Compound  Space group  Case  Method  Computed electronic band gap [eV]
CsTiSe2  C2/c  -  PBE0  2.64
monoclinic As1 S2  C2  -  HSE06+D3  2.73
orthorhombic Ba2 Ni1 O4  Fmmm  -  PBEsol  0.00
(101)-oriented tetragonal Al2 Ba1 Ge2 surface  I4/mmm  8.1 Å thick  r2SCAN  0.00
triclinic O12 Y4 Zr3  P1̄  -  r2SCANh  5.58
trigonal Be1 Hg1 Mg1 S3  P3m1  -  r2SCAN+rVV10  1.64
In1 Pd1  -  (001) film, around 10 angstroms thick, outermost indium swapped out for tin  HSE12s  0.00
orthorhombic Ag2 Sb1 Se1 Te2  Cmc2₁  -  OFR2  0.00
Ag5Ga4  I4/mmm  (110) surface, 21.0 Å film  PBEsol  0.00
Ge3Te4  -  (001) film, about 12 Å thick, with Se for the outermost Te  HSE06  0.00
(010)-oriented monoclinic Ca2 In1 Pt2 surface  C2/c  8.5 Å thick  HSE06  0.00
(001)-oriented tetragonal Cl1 F1 Rb1 surface  I4/mmm  9.2 Å thick  HSE06  4.91